DFT results

Compound; Space group; Case; Theory; Remark; Work function φ [eV]
Sc5AuAl4; P4/mmm; (101) surface, 9.9 Å film; r²SCAN+SOC; -; 3.6
Ti6In2N (10-10); P-3m1; 20.4-Å-thick slab; HSE; -; 4.2
HfRuPdGa (100); I-4m2; 6.3-Å-thick slab; HSE; -; 4.1
La3PSe2 (010); C2/m; 6.4-Å-thick slab; r²SCAN; doubtful; 2.5
NiCu2Sn4; R-3m; (0001) surface, 8.8 Å film; LDA; -; 4.1
TaAu5; -; (10-10) slab, thickness ≈ 13 Å, indexed as {11-20} in the underlying hexagonal cell, Hg substituted for the outermost Au; GGA-PBEsol; -; 4.4
SrMg2Ag4; I4/mmm; (100) surface, 14.3 Å film; BLYP; -; 3.6
Al5P3As2 (100); C2; 4.4-Å-thick slab; HSE; -; 4.8